Computed values

1. monoclinic Zr₂ZnSi₂ (space group No. 12): r²SCAN reflectance at 450 nm 47 %, reflectance at 550 nm 50 %, reflectance at 633 nm 51 %, reflectance at 650 nm 51 %
2. Cs2HgSBr6 (space group I4/mmm): r2SCAN+rVV10 conduction-band effective mass parallel to the ab plane 1.1 m_e, electron effective mass along [001] 0.23 m_e
3. hexagonal TbAg₃(CN)₆·3H₂O (space group No. 193): r2SCAN+rVV10 main component V_zz of the EFG tensor at Ag -31.9 ×10²¹ V/m², electric field gradient asymmetry η at the silver nucleus 0.02, main component V_zz of the EFG tensor at C -6.23 ×10²¹ V/m², electric field gradient asymmetry η at the carbon nucleus 0.07, main component V_zz of the EFG tensor at O -15.4 ×10²¹ V/m², electric field gradient asymmetry η at the oxygen nucleus 0.66
4. triclinic C₂₀H₃₄N₄O₁₈U₂ (space group No. 2): r2SCAN+rVV10 calculated lowest direct energy gap with spin–orbit effects 1.24 eV
5. tetragonal Ba₂OTe (space group No. 129): r2SCAN+rVV10 electron DOS mass m_de 0.44 m_e, effective density of states for electrons at room temperature 7.3e+18 cm⁻³, energy difference between the first and second conduction bands 0.67 eV, m_h* 0.98 m_e, valence-band density-of-states effective mass 3.0 m_e, N_V (300 K) 1.3e+20 cm⁻³
6. tetragonal NaNdO₂ (space group No. 141): r²SCAN effective mass of electrons 0.42 m_e
7. orthorhombic Ni₂Cu₅Ga (space group No. 55): r²SCAN lightness (L*) 85, redness (a*) 0.00, yellowness (b*) 6, chroma C* 6
8. cubic V₂MnRu (space group No. 225): r²SCAN mean atomic spin moment of vanadium including its induced spin density 1.29 μ_B, mean atomic spin moment of manganese including its induced spin density 2.6 μ_B